DFT results

ordered WS₀.₅Se₁.₅, two-dimensional (2D) nanosheet, uniaxial strain ε_yy = +2%, y in-plane and ⊥ shortest lattice vector
functional: PW91
effective mass of electrons: 0.32 m0

Pb₄S₂SeTe (No. 25)
functional: PBE0@PBE
computed lowest direct bandgap: 1.255 eV

CdHg₆Se₃Te₄ (No. 160)
functional: Stillinger-Weber (force field)
G_H: 16.66 GPa
Young's modulus (Voigt–Reuss–Hill average): 44.59 GPa
elastic constant C11: 70.49 GPa
elastic constant C12: 35.16 GPa
elastic constant C13: 32.30 GPa
elastic constant C33: 72.41 GPa

Zn₃SeTe₂ (No. 156)
functional: Stillinger-Weber (force field)
elastic constant C44: 25.25 GPa
Poisson's ratio ν_H in the Hill approximation: 0.321
polycrystalline P-wave velocity: 4.396 km/s
speed of sound (shear waves, polycrystal): 2.259 km/s
Θ_D (elastic): 252.7 K